According to HSE06 on r2SCAN geometries, an O atom (bonded to 2 In and 1 Ga at 1.84 to 2.12 Å) in amorphous InGaZnO$_{4}$ cooled from the melt at 3 K/ps (quenched structure 4, no defects) (remark: such values missed their lab check; a learned potential made the glass) has a ¹⁷O quadrupole coupling C_Q (eQV_zz/h) of 5.30 MHz.
According to r2SCAN on r2SCAN+rVV10 geometries, a freestanding Hf$_{0.5}$Zr$_{0.5}$O$_{2}$ membrane with (101) faces and 6 cation layers, derived from the tetragonal P42/nmc polymorph (indexed on a 3.6 × 3.6 × 5.2 Å cell, Hf and Zr in alternate planes, bare, doped with 1 Ti for Hf per 45 Å² cell, dopants in the outermost cation layer) (remark: not checked against measurements; the doped film is only metastable) has a ΔE$_{sol}$ (host + rutile TiO$_{2}$ → doped host + monoclinic HfO$_{2}$) of 0.093 eV per Ti and a doping-induced change in the vacuum level difference (dopant-side surface minus opposite surface) of -0.20 eV.